Calculated properties

compound & functional & result \\
\hline
Hg0.125Cd0.875Te/CdTe on CdTe(110) & HSE06 + SOC & Ec(CdTe) - Ec(Hg0.125Cd0.875Te) 0.183 eV; Ev(Hg0.125Cd0.875Te) - Ev(CdTe) 0.070 eV; calculated energy gap of Hg0.125Cd0.875Te 1.013 eV; calculated energy gap of CdTe 1.266 eV \\
Cd0.9375Mg0.0625S0.9375Te0.0625/Hg0.5625Mg0.4375S0.75Se0.25 on InP(110) & HSE06 + SOC & Ec(Hg0.5625Mg0.4375S0.75Se0.25) - Ec(Cd0.9375Mg0.0625S0.9375Te0.0625) -0.347 eV; Ev(Cd0.9375Mg0.0625S0.9375Te0.0625) - Ev(Hg0.5625Mg0.4375S0.75Se0.25) 0.076 eV; calculated energy gap of Cd0.9375Mg0.0625S0.9375Te0.0625 1.884 eV; calculated energy gap of Hg0.5625Mg0.4375S0.75Se0.25 1.612 eV \\